At the PBEsol on r2SCAN geometries level, Al replacing Nb in NbC (Fm-3m) (remark: not checked against measurements; the ideal crystal is unstable in this method) shows a solution energy (against bulk Al and bulk Nb) of 1.97 eV.
According to LDA, polar o-Hf₀.₅Zr₀.₅O₂ co-doped on the cation sublattice with La (12.5%) and W (6.25%) (zero stress, single Hf₁₃Zr₁₃La₄W₂O₆₄ SQS, single domain, axis 1 ∥ long axis, axis 3 ∥ P (fluorite reference)) (remark: not checked against measurements) has an elastic constant C44 of 67 GPa, an elastic constant C55 of 64 GPa and an elastic constant C66 of 98 GPa.
According to harmonic transition-state theory on r2SCAN+rVV10//rev-vdW-DF2, CCN* → CN* + C* on Si-terminated tetragonal WSi₂(112) (remark: the same calculation in rev-vdW-DF2 missed its lab check on barriers; the surface itself rearranges) has a log10 of the backward rate constant in s⁻¹ (300 °C, per site at unit coverages) of 4.4.
According to r2SCAN ΔSCF on r2SCAN+rVV10 geometries, a C atom (bonded to O and Mo, and to O of the surface) of intact adsorbed Mo(CO)6 on bare m-HfO₂(-111) surface (coverage 0.76 × 10¹⁴ cm⁻²) (remark: not checked against measurements; less sure, as electrons probably drifted into a level that the hole pulls down) has a core-level C 1s binding-energy shift (relative to C bonded to O and Mo in gaseous hexacarbonylmolybdenum) of -1.32 eV and a final-state (screening) part of the C 1s shift (relative to C bonded to O and Mo in gaseous hexacarbonylmolybdenum) of -1.30 eV.
According to PBE0-D3(BJ)/SMD//B3LYP-D4 with no outer waters and a literature proton hydration energy, the ionization equilibrium [CrCl₄(H₂O)₂]⁻ ⇌ H⁺ + [CrCl₄(OH)(H₂O)]²⁻ in water (remark: the same calculation in ωB97M-V/SMD missed its lab check; the method's mean absolute error on like measurements is 4.1 log units) has a pKa at 25 °C of 11.3.
According to r2SCAN-D4/SMD//B3LYP-D4, the transformation of HF plus Ge(OH)₃(SiH₃) into GeF(OH)₃ plus SiH₄ under aqueous conditions (purely implicit solvation in pure water, undissociated molecules at 1 M) (remark: checked against only a few measurements; the continuum hydrates HF too weakly) has a Gibbs energy of reaction at 25 °C of -53.0 kJ/mol.
At the r²SCAN level, Al on Si's site next to interstitial O in 4H-SiC (P63mc) (4H polytype, charge -1, on the Si site with 4 C at 1.88 to 1.89 Å) (remark: such values missed their lab check) shows an initial-state C 1s binding-energy shift from the perfect crystal (one atom 1.9 Å from the defect's centre) of -1.56 eV, an initial-state C 1s binding-energy shift from the perfect crystal (mean over 2 atoms 2.1 Å from the defect's centre) of -1.12 eV, an initial-state C 1s binding-energy shift from the perfect crystal (one atom 2.2 Å from the defect's centre) of 0.46 eV, an initial-state C 1s binding-energy shift from the perfect crystal (one atom 3.2 Å from the defect's centre) of -1.02 eV and an initial-state C 1s binding-energy shift from the perfect crystal (mean over 2 atoms 3.4 Å from the defect's centre) of -0.33 eV.
At the r²SCAN level, Er-doped tetragonal (P42/nmc) HfO₂ with Er on 6.25% of cation sites and compensating vacancies on 1.56% of O sites (ε_xx = ε_yy = -2% referred to the polar phase's (111) plane, this phase's own lowest-energy orientation, one SQS realization, Hf₃₀Er₂O₆₃) (remark: the same calculation in r2SCAN+rVV10 missed its lab check; the tetragonal cell is distorted, and is tetragonal only on average) shows a mean static permittivity (at fixed strain) of 29.6, a static permittivity normal to the film (at fixed strain, with its fourfold axis at about 55° to the film's normal) of 25.9, a lowest principal static permittivity (at fixed strain) of 18.0, a middle principal static permittivity (at fixed strain) of 30.1 and a highest principal static permittivity (at fixed strain) of 40.7.
At the LAK on r2SCAN geometries level, a Ga atom (bonded to 4 O; 3.87 Å from the defect) at an O vacancy (charge +2; the missing O was bonded to 1 In and 2 Ga; nearest metals Ga at 2.0 Å, In at 2.4 Å, Ga at 2.5 Å, Ga at 3.4 Å and Ga at 3.7 Å) in amorphous oxide of In and Ga in the atomic ratio 1:5 (remark: such values missed their lab check; a learned potential made the glass; the structure isn't a minimum in HSE06; includes a lasting rearrangement of the glass; the sign means little, as η is near 1) shows a quadrupole coupling C_Q of ⁷¹Ga of 21.7 MHz.
According to LAK on r2SCAN geometries, a Zn atom (bonded to 4 O at 1.89 to 2.01 Å) in amorphous oxide of In and Zn in the atomic ratio 5:1 (defect-free, melt-quenched sample 2) (remark: such values missed their lab check; a learned potential made the glass) has a quadrupole coupling C_Q of ⁶⁷Zn of -14.8 MHz.
According to LAK with a full core hole on r2SCAN geometries, an O atom (neighbours Zn at 1.93 Å (which has 4 O), Zn at 1.98 Å (4 O), Zn at 2.05 Å (5 O), In at 2.09 Å (6 O)) in amorphous In-Zn oxide (In:Zn = 1:3) (defect-free, quenched sample 1, 1 eV broadening, energy scale calibrated to ZnO's measured peak) (remark: not checked against measurements; a learned potential made the glass) has a peak cross-section of the O K-edge absorption (1st of 3 peaks) of 0.81 Mb, a peak cross-section of the O K-edge absorption (2nd of 3 peaks) of 0.87 Mb and a peak cross-section of the O K-edge absorption (3rd of 3 peaks) of 0.39 Mb.
At the LC-ωPBE-D3(BJ)/SMD//B3LYP-D4 level, the aqueous cleavage of the Si-O bond of Si(C3H7)(OH)2-OSiH3 (a cluster model of a low-k film or a silane's monolayer) by OH⁻ (1 M etchant, 3 more waters treated explicitly, associative channel) (remark: this method missed its lab check) shows a Gibbs energy barrier at 25 °C (largest rise from the reactants or any minimum reached first) of 66.6 kJ/mol and a log10 of the Eyring rate per bond in s⁻¹ (25 °C, 1 mol/L of etchant) of 1.1.
At the r²SCAN level, P at the Σ3 (112)[1-10] symmetric tilt grain boundary in bcc Mo (one solute atom per 0.73 nm²) (remark: this method missed its lab check) shows a segregation energy from a substitutional site in bulk Mo (negative if bound) (most stable site) of -0.47 eV.
According to transition-state theory on r2SCAN+rVV10, the reaction Si-CH3 + H2 → Si-H + CH4 of one molecule with one Si-CH3 bond in organosilica glass (SiCOH) with Si:CH3 = 3:2 (model composition Si₂₇C₁₈O₄₅H₅₄) (attack on Si bonded to 3 O and 1 C, cleaving one 1.83 Å bond to C that carries 3 H and 1 Si, at 110°, 111° and 113° to that bond, site chosen for low TS energy) (remark: not checked against measurements; the glass is a bond-switching model; other bonds change too; no tunnelling or back reaction) has a log10 of the prefactor in s⁻¹ (including the zero-point term, 25 °C) of 10.2, a log10 of the rate constant in s⁻¹ (once the molecule is beside the bond, 400 °C) of -11.0, a log10 of the rate per bond in s⁻¹ (in equilibrium with the gas at 1 bar, 400 °C) of -15.0, a log10 of the prefactor in s⁻¹ (including the zero-point term, 400 °C) of 10.3, a log10 of the rate constant in s⁻¹ (once the molecule is beside the bond, 900 °C) of -2.1 and a log10 of the rate per bond in s⁻¹ (in equilibrium with the gas at 1 bar, 900 °C) of -5.8.
According to PBE0-D3(BJ), gaseous GaBr3(OMe2) has a Ga-Br distance (centre to ligand) of 2.286 Å, a Ga-O distance (centre to ligand) of 2.053 Å, an intrinsic atomic orbital charge on the central Ga of 0.61 e and a Bader charge on the central Ga of 1.52 e.
According to PBEsol on r2SCAN geometries, the intrinsic stacking fault on (111) in a random diamond-cubic Si0.75Ge0.25 alloy (no solute enrichment or depletion) (remark: the same calculation in r2SCAN missed its lab check) has a fault energy of 39.8 mJ/m².
According to rev-vdW-DF2//r2SCAN+rVV10, SiMe2(NMe2)2 adsorbed on bare AlN(10-10) (coverage 1.08 per nm², reacted: split into SiC4H12N (on Al and N) and C2H6N (on Al), 1 Si-N bond opened) (remark: not checked against measurements; other products may be lower) has a reactive adsorption energy from the gas (negative if exothermic) of -3.66 eV.
At the RPBE on r2SCAN geometries level, Ca on Nb's site at the coherent twin boundary on (112) in Nb (Im-3m) (with an in-plane translation away from the ideal structure) (remark: not checked against measurements; the reference site may not be converged) shows a segregation energy (on the site nearest the fault plane, negative if bound) of -0.220 eV.
At the ωB97X-D3(BJ) level, Ta(CH₃)₃Cl₂ + Si₂H₆ → Ta(SiH₃)(CH₃)₃Cl + SiH₃Cl (silylation, gas phase) shows an activation entropy at 298 K and 1 bar (from separated reactants, singlet path) of -198.9 J/(mol K) and a zero-point contribution to the activation enthalpy (from separated reactants, singlet path) of 17.2 kJ/mol.
At the r2SCAN-D4//ωB97X-D3(BJ) level, SiBr₄ + Si₂H₆ → SiH₃SiBr₃ + SiH₃Br (silylation, gas phase) (remark: not checked against measurements) shows an activation enthalpy at 298 K (from separated reactants, singlet path) of 242.5 kJ/mol.
According to HSE06-D3(BJ)//r2SCAN+rVV10, the reaction Mo(CO)6 → Mo(CO)5* + CO on OH-covered Cu₂O(100) (5.6 bridging OH per nm²), a model for native Cu oxide (1.43 nm² surface unit cell) (remark: r2SCAN+rVV10 missed its lab check on barriers) has an activation barrier (from the adsorbed state) of 1.23 eV and a transition-state energy (relative to the separated reactants) of 0.56 eV.
According to r²SCAN, an O atom (bonded to 2 In and 1 Ga; 3.90 Å from the defect) at interstitial H (charge -1; as a hydroxyl; nearest metals Zn at 2.2 Å, Zn at 2.3 Å, In at 2.5 Å, In at 2.6 Å and In at 2.7 Å) in amorphous InGaZnO4 (cooled at 270 K/ps) (remark: such values missed their lab check; a learned potential made the glass; metals trap two of the electrons, and in HSE06 such forms are almost never as stable as charge +1; includes a lasting rearrangement of the glass) has a quadrupole coupling C_Q of ¹⁷O of 5.26 MHz and a field-gradient asymmetry η of 0.75.
According to harmonic transition-state theory on RPBE//rev-vdW-DF2, the reaction Ru(cymene)* + O* → Ru(cyclo[C(C(CH3)2)CHCHC(CH3)CHCH])* + OH* on Ru(10-11) (cymene: p-cymene) (remark: the barrier may be too low, as DFT didn't follow the whole path) has a log10 of the forward rate constant in s⁻¹ (200 °C, per site at unit coverages) of -0.5, a log10 of the forward rate constant in s⁻¹ (300 °C, per site at unit coverages) of 2.0, a log10 of the forward rate constant in s⁻¹ (400 °C, per site at unit coverages) of 3.7 and a log10 of the backward rate constant in s⁻¹ (300 °C, per site at unit coverages) of 8.6.
At the PBE0-D3(BJ)//ωB97X-D3(BJ) level, the dissociative attachment process e + P₂H₄ → H⁻ + PH₂PH in the gas phase (parent molecule: diphosphane) (remark: not checked against measurements) shows a thermochemical threshold energy at 0 K of 2.60 eV.